Computed values

PW91 predicts that a (010)-oriented surface of orthorhombic platinum monosilicide (3.6 Å thick) has an average DOS within approximately ±0.2 eV of the Fermi level of 0.605 states/eV per atom.